DFT results

According to r²SCAN, Ba2CrMn3P4 [P4_2/mcm] (remark: the magnetic order is undecided) has a maximum atomic magnetic moment μ_max of 3.67 μB, a μ_0M_s of 0.00 T and a modulus of the electron spin polarization P(EF) of 0.00 %.

According to r²SCAN, Zr6MnRu3Ga2O2 [R-3m] has a maximum atomic magnetic moment μ_max of 3.34 μB, a μ_0M_s of 0.00 T, a modulus of the electron spin polarization P(EF) of 0.00 % and an E(lowest non-FM order) − E(FM) of -16 meV per magnetic atom.

According to r²SCAN, SrCuAsF7 [P-1] (remark: the magnetic order is undecided) has a maximum atomic magnetic moment μ_max of 0.76 μB, a μ_0M_s of 0.08 T and an E(lowest non-FM order) − E(FM) of 0.0 meV per magnetic atom.

According to r²SCAN, TaFeSi [Pnma] has a maximum atomic magnetic moment μ_max of 2.17 μB, a μ_0M_s of 0.00 T, a modulus of the electron spin polarization P(EF) of 0.00 % and an E(lowest non-FM order) − E(FM) of -81 meV per magnetic atom.

According to r²SCAN, Sr3Nb2As4 [P21/c] has a maximum atomic magnetic moment μ_max of 0.43 μB, a μ_0M_s of 0.00 T and an E(lowest non-FM order) − E(FM) of -21 meV per magnetic atom.

At the r²SCAN+U level, Cu5FeRh6O13 [P-6m2] (remark: the magnetic order is undecided) shows a maximum atomic magnetic moment μ_max of 3.62 μB and a μ_0M_s of 0.00 T.

According to r²SCAN, V3In2Sn5 [C2/m] (remark: the magnetic order is undecided) has a maximum atomic magnetic moment μ_max of 1.71 μB, a μ_0M_s of 0.05 T, a modulus of the electron spin polarization P(EF) of 7 % and an E(lowest non-FM order) − E(FM) of -68 meV per magnetic atom.

At the r²SCAN level, Ni4Al6O15(BO3) [Pm] shows a maximum atomic magnetic moment μ_max of 1.94 μB, a μ_0M_s of 0.00 T and an E(lowest non-FM order) − E(FM) of -44 meV per magnetic atom.

According to r²SCAN, LaAgRuO4 [P2_1/c] has a maximum atomic magnetic moment μ_max of 0.88 μB, a μ_0M_s of 0.00 T and an E(lowest non-FM order) − E(FM) of -15 meV per magnetic atom.

According to r²SCAN, CaLaCo2N2 [P-4m2] has a maximum atomic magnetic moment μ_max of 1.22 μB, a μ_0M_s of 0.00 T, a modulus of the electron spin polarization P(EF) of 0.00 % and an E(lowest non-FM order) − E(FM) of -26.5 meV per magnetic atom.

According to r²SCAN+U, MnTi25O52 [I-4] (remark: the magnetic order is undecided) has a maximum atomic magnetic moment μ_max of 2.59 μB, a μ_0M_s of 0.04 T and an E(lowest non-FM order) − E(FM) of 0.0 meV per magnetic atom.

At the r²SCAN+U level, Y3MnO6 [P2/c] shows a maximum atomic magnetic moment μ_max of 3.22 μB.

According to r²SCAN, TiWSn2 [P-1] (remark: the magnetic order is undecided) has a maximum atomic magnetic moment μ_max of 0.12 μB, a μ_0M_s of 0.01 T and a modulus of the electron spin polarization P(EF) of 5 %.

According to r²SCAN, ScNbFe3Ge [P6_3mc] (remark: the magnetic order is undecided) has a maximum atomic magnetic moment μ_max of 2.39 μB, a μ_0M_s of 0.00 T and a modulus of the electron spin polarization P(EF) of 0.00 %.

According to r²SCAN, Cr2Zn [I4/mmm] has a maximum atomic magnetic moment μ_max of 2.75 μB, a μ_0M_s of 0.00 T and an E(lowest non-FM order) − E(FM) of -459.6 meV per magnetic atom.

According to r²SCAN, RuSi2O6 [P-31m] (remark: the magnetic order is undecided) has a maximum atomic magnetic moment μ_max of 1.12 μB and a μ_0M_s of 0.00 T.

According to r²SCAN, Nb7Fe4Ge2 [C2/m] has a maximum atomic magnetic moment μ_max of 2.22 μB, a μ_0M_s of 0.00 T, a modulus of the electron spin polarization P(EF) of 0.00 % and an E(lowest non-FM order) − E(FM) of -22 meV per magnetic atom.

At the r²SCAN+U level, FeOF [Pnma] shows a maximum atomic magnetic moment μ_max of 3.86 μB, a μ_0M_s of 0.00 T and an E(lowest non-FM order) − E(FM) of -216 meV per magnetic atom. As measured, FeOF (P42/mnm) has an ordered moment of 4.8 μB (for Fe, 4.2 K).

At the r²SCAN level, KBaNbMoO6 [P-43m] (remark: the magnetic order is undecided) shows a maximum atomic magnetic moment μ_max of 0.82 μB, a μ_0M_s of 0.02 T and a modulus of the electron spin polarization P(EF) of 81 %.

According to r²SCAN+U, NiTiGeO5 [P-1] has a maximum atomic magnetic moment μ_max of 1.68 μB, a μ_0M_s of 0.00 T and an E(lowest non-FM order) − E(FM) of -1.9 meV per magnetic atom.

According to r²SCAN+U, MnAlF7 [C2] (remark: the magnetic order is undecided) has a maximum atomic magnetic moment μ_max of 2.37 μB, a μ_0M_s of 0.36 T and an E(lowest non-FM order) − E(FM) of 0.0 meV per magnetic atom.

At the r²SCAN level, TiFeCoGe [F-43m] shows a maximum atomic magnetic moment μ_max of 1.45 μB, a μ_0M_s of 0.00 T, a modulus of the electron spin polarization P(EF) of 0.00 % and an E(lowest non-FM order) − E(FM) of -64 meV per magnetic atom.

According to r²SCAN, Ag2HfIrO5 [P21/c] (remark: the magnetic order is undecided) has a maximum atomic magnetic moment μ_max of 0.61 μB, a μ_0M_s of 0.19 T, a modulus of the electron spin polarization P(EF) of 51 % and an E(lowest non-FM order) − E(FM) of 2 meV per magnetic atom.

According to r²SCAN, LiMnOs3 [P-3m1] has a maximum atomic magnetic moment μ_max of 3.32 μB, a μ_0M_s of 0.00 T, a modulus of the electron spin polarization P(EF) of 0.00 % and an E(lowest non-FM order) − E(FM) of -187 meV per magnetic atom.